First-principles data

| formula | symmetry | system | theory | remark | result |
|---|---|---|---|---|---|
| organosilicate glass (SiCOH) with CH3/Si = 1/3 (Si30C10O55H30 model) | - | reaction Si-CH3 + HCl → Si-Cl + CH4 of one molecule with one Si-CH3 bond, one site picked for a low-lying TS, d(Si–C) = 1.84 Å, attacked Si bound to 3 O + 1 C, leaving C to 3 H + 1 Si, ∠Si–C–X = 110°, 111°, 112° | transition-state theory on r²SCAN+rVV10 | not checked against measurements; the glass is a bond-switching model; no tunnelling or back reaction | decadic logarithm of the kinetic prefactor in s⁻¹ with the zero-point vibrational term at 25 °C 11.8; log10 of the first-order rate constant in s⁻¹ at 400 °C for a molecule adjacent to the bond -3.0; lg r at 400 °C (reaction frequency r per bond in s⁻¹, gas uptake equilibrated at 1 bar) -6.5; decadic logarithm of the kinetic prefactor in s⁻¹ with the zero-point vibrational term at 400 °C 11.7; log10 of the first-order rate constant in s⁻¹ at 900 °C for a molecule adjacent to the bond 3.2; lg r at 900 °C (reaction frequency r per bond in s⁻¹, gas uptake equilibrated at 1 bar) -1.2 |
| amorphous mixed oxide of indium, gallium and zinc in the atomic proportions 1:1:4 | - | O atom (neighbours Zn at 1.97 Å (which has 4 O), Zn at 1.99 Å (4 O), Zn at 2.01 Å (4 O), Zn at 2.03 Å (4 O)), defect-free quenched configuration #3 | HSE06 ΔSCF on r²SCAN geometries | not checked against measurements; a learned potential made the glass | EB(O 1s) − ⟨EB(O 1s, defect-free film)⟩ -0.52 eV |
| O-vacancy defect in amorphous Ga2O3 | - | model 1 (180 atoms/cell) | HSE06 + transition-state theory with r²SCAN prefactors | a learned potential made the glass; not checked against measurements; the highest saddle's energy is only estimated | Ea(D) of the defect (q = +2, 100–400 °C) 2.03 eV; Arrhenius pre-exponential of the diffusivity as log10(D0 in cm²/s), q = +2, T = 100–400 °C -0.4 |
| reaction Mo(EtCp)* + H* → Mo* + EtCpH* on Mo(110) | - | EtCpH: 1-ethylcyclopentadiene | rev-vdW-DF2 | this method puts whole depositions too far uphill | ΔE of reaction with adsorbates at infinite separation 0.68 eV |
| ML SnSe (structure type: SnS) | - | -1% in-plane biaxial strain, relaxed starting from a polar phase | HSE06 on r²SCAN+rVV10 geometries | not checked against measurements | theoretical electronic band gap 1.49 eV |
| IrSi | Pnma | randomly placed Ir vacancies, 12.0 per 100 lattice sites, or 24% of the Ir sites | GGA-PBEsol | a cell changed shape, which a film might not allow | density 11.0 g cm⁻³; relative volume difference from the pristine crystal with the same number of sites (uncertain by 0.5 percentage points or more) -6.2 % |
| perovskite SrTiO3 with 2 Ba for Sr in 8 formula units | - | one quasi-random cell, stress-free, space group Cm, pseudocubic axes a ≤ b ≤ c | GGA-PBEsol | the same calculation in PBEsol on the r2SCAN+rVV10 structure missed its lab check | optical relative permittivity parallel to a 6.25; high-frequency dielectric constant along b 6.11; ε∞ along c 6.11 |
| amorphous mixed oxide of indium, gallium and zinc in the atomic proportions 4:2:3 | - | O atom (bonded to 2 In, 1 Ga and 1 Zn; 2.60 Å from the defect) at interstitial H (charge -1; as H on metal; nearest metals In at 1.8 Å, Zn at 1.8 Å, Ga at 2.8 Å, In at 2.9 Å and Zn at 3.0 Å) | LAK on r²SCAN geometries | such values missed their lab check; a learned potential made the glass; usually not the lowest form at this charge | C_Q (e²qQ/h) of ¹⁷O 2.50 MHz |